First-principles data

Formula & Space group & Method & Elastic shear modulus [GPa] & Elastic modulus [GPa] \\
\hline
IrRh$_2$Te$_6$ & C2/m & r2SCAN & 49 & 124 \\
δ′-Al$_3$Li & - & r2SCAN & 50 & 121 \\
La$_3$Si$_6$N$_{11}$ & P4bm & r²SCAN+rVV10 & 105 & 260 \\
normal spinel cobalt gallate & - & r²SCAN+U & 81 & 214 \\